First-principles data

With HSE06 + SOC, we obtain for the InSb/Ga0.125In0.875Sb heterojunction, pseudomorphic on InAs0.0625Sb0.9375(001) (remark: a layer has next to no gap) a conduction band step from InSb to Ga0.125In0.875Sb of -0.070 eV, a valence band step from Ga0.125In0.875Sb to InSb of -0.005 eV, a calculated bandgap of InSb of 0.091 eV and a calculated bandgap of Ga0.125In0.875Sb of 0.017 eV.
With r²SCAN+rVV10 with HSE06 band edges, we obtain for the SrWO4(001)/BaSrTi2O6(110) [perovskite (100)] heterointerface a valence band step from BaSrTi2O6 to SrWO4 of -1.87 eV and a conduction band step from BaSrTi2O6 to SrWO4 of 0.78 eV.
Calculations on the SeO2(100)/SrCO3(100) heterointerface with r²SCAN+rVV10 with HSE06 band edges yield a valence band step from SrCO3 to SeO2 of -1.10 eV and a conduction band step from SrCO3 to SeO2 of -2.48 eV.
With HSE06 + SOC, we obtain for the Hg0.1875Cd0.8125Se0.125Te0.875/MgTe heterojunction, pseudomorphic on CdTe(001) a conduction band step from Hg0.1875Cd0.8125Se0.125Te0.875 to MgTe of 1.410 eV, a valence band step from MgTe to Hg0.1875Cd0.8125Se0.125Te0.875 of 0.716 eV, a calculated bandgap of Hg0.1875Cd0.8125Se0.125Te0.875 of 0.808 eV and a calculated bandgap of MgTe of 2.935 eV.
With r²SCAN+rVV10, we obtain for LaCuOS(001) on a GaSb(100) substrate an interfacial work of separation of 1.14 J/m^2, a shortest nearest-neighbor distance across the interface of 2.28 angstrom and an interfacial dipole of 0.78 eV.
Calculations on TiSi2(010) (Fddd) on a LiCl(100) substrate with r²SCAN+rVV10 (remark: this method failed a lab check: work of separation) yield an interfacial work of separation of 0.32 J/m^2.
With HSE06 + SOC, we obtain for the AlSb0.0625As0.9375/ZnTe0.375S0.625 heterojunction, pseudomorphic on GaAs(110) (remark: this method failed a lab check: barrier for electrons) a conduction band step from AlSb0.0625As0.9375 to ZnTe0.375S0.625 of -0.078 eV.
Calculations on the Gd2Sn2O7(110)/InF3(10-14) heterointerface with r²SCAN+rVV10 with HSE06 band edges (remark: 4f levels left out) yield a valence band step from InF3 to Gd2Sn2O7 of 3.56 eV and a conduction band step from InF3 to Gd2Sn2O7 of 1.68 eV.
With r²SCAN+rVV10, we obtain for F-43m AlAs(110) on R-3 CrBr3(0001) an interfacial work of separation of 0.18 J/m^2, a shortest nearest-neighbor distance across the interface of 3.58 angstrom and an interfacial dipole of -0.03 eV.
Calculations on Fddd TiSi2(001) on R-3m BaSiF6(11-20) with r²SCAN+rVV10 with HSE06 band edges (remark: this method failed a lab check: a barrier's change between two metals on one substrate) yield a ΦBn of 3.14 eV and a ΦBp of 7.17 eV.
With DFT-r2SCAN, we obtain for the Al2O3–MoTl interface (remark: a learned potential made the glass) a work function of the separated electrode of 3.714 eV and a work per unit area to separate the interface without relaxation of 0.443 J/m^2.
With r²SCAN+rVV10 with HSE06 band edges, we obtain for Imm2 Cu2GeTe3(010) on Fm-3m GeTe(110) (remark: this method failed a lab check: a barrier's change between two metals on one substrate) a ΦBn of 0.43 eV and a ΦBp of -0.15 eV.